Simulation summary

At the HSE06 level, an O vacancy with added NH near the interface of amorphous SiO2 on amorphous InGaZnO4 (model 2) (0.5 Å into the amorphous InGaZnO4 from interface 2) (remark: one site in one model; the passivant doesn't stay bonded at the defect; not checked against measurements) shows a binding energy of NH at the defect relative to a free NH radical (positive if bound), same charge +1 before and after of 4.91 eV.
At the r²SCAN ΔSCF on HSE06+D3(BJ) geometries level, the mean line of the regular O atoms inside the amorphous HfO2 in a stack of non-crystalline HfO2 on top of a single WSe2 monolayer (remark: one small model of the interface) shows a core-level O 1s binding energy (from the valence band maximum of monolayer WSe2, calibrated to one measured line) of 529.91 eV.
According to ωB97M-V/C-PCM//B3LYP-D4 with no outer waters, the aqueous equilibrium [As(OH)3] + C2H4O2 ⇌ [As(C2H3O2)(OH)2] + H2O (ligand, in any protonation state: acetate) (remark: not checked against measurements, and ωB97M-V/SMD's mean absolute error on binding constants is 8.1 log units) has a log_10 K (25 °C) of -3.0.
According to ωB97X-D3(BJ), gaseous CoOBr⁻ (quartet, anion of: bromooxocobalt) has a Co–O separation of 1.660 Å, a Co–Br separation of 2.341 Å and an angle subtended at Co by Br and O of 180 °.